{"compound": "O vacancy near the SiO₂/Si₀.₇₅Ge₀.₂₅(001) interface, with Si₀.₇₅Ge₀.₂₅ strained to Si", "system": "0.7 Å deep in the a-SiO₂ layer measured from interface 2, bonded to 2 Si", "method": "HSE06 hybrid DFT", "remark": "one site in one model; one charge is only metastable; this method missed its lab check; includes rebonding", "vertical charge transition level above the Si₀.₇₅Ge₀.₂₅ VBM (charge +1 → 0) [eV]": 0.97, "relaxation energy after the vertical transition from charge +1 to 0 [eV]": 2.71, "total mass-weighted displacement, +1/0 [amu^½ Å]": 11.1}